Calculated properties

With optB88-vdW//r²SCAN+rVV10, we obtain for methoxo(methyl)bis(methylcyclopentadienyl)hafnium adsorbed on a full inhibitor layer of aniline (bound by aniline → C6H6N* + ½ H2; 5.4 per nm²) on clean Cu(111) (simulation cell cross-section 1.48 nm²) (remark: not checked against measurements) a molecular adsorption energy (negative if bound) of -0.82 eV.